First-principles data

Formula, Symmetry, System, Theory, Remark, Result
Na2Sn2Te3, I213, -, HSE, -, computed Eg^dir 1.03 eV
MgMn4ZnAs4, I-42m, -, r2SCAN+rVV10, -, mean atomic volume 20.6 Å³/atom
B2 RuSi, -, -, GGA-PBE, -, G-modulus 102.4 GPa; E 271 GPa
RhSeCl, P3m1, -, vdW-DF3-opt2, -, total magnetic moment per atom 0.00 μB per atom
post-perovskite NaIrO3, -, -, r2SCAN+rVV10, the magnetic order is undecided, total magnetic moment per atom 0.03 μB per atom
TlCuHfSe3, Cmcm, -, GGA-PBE, -, mean atomic volume 24.4 Å³/atom
KN(NH2), C2/m, start: HSE06, derived from G0W0@HSE06, -, ΔEg (G₀W₀ − HSE06) 3.15 eV
Sr3Ga2P4, C2/c, "gap: HSE06, wavelength: 589, thickness: 500", "r2SCAN+rVV10 with independent particles and HSE06's gap, where absorption reaches 1 per μm", "by direct transitions alone, 0.54 eV above the indirect gap", absorption onset (α = 1 μm⁻¹) 2.30 eV
Li2Ni3Si, P63/mmc, -, r²SCAN, -, computed bandgap energy 0.00 eV
CdGeN2, I-42d, -, r²SCAN, -, ΔHf -0.10 eV per atom
HfTa2B7, C2/m, -, r²SCAN, -, ΔHf -0.72 eV per atom
Sr2CuFeO4, P4/mmm, -, r2SCAN+rVV10, -, computed Eg^dir 1.00 eV